| Compound | Space group | Case | Theory | Result |
|---|---|---|---|---|
| CaMg3Cl8 | C2/m | - | PBE+D3 | calculated band gap 5.27 eV |
| HfZrN2 | P-6m2 | (11-20) surface, 7.9 Å film | WC | work function 3.25 eV |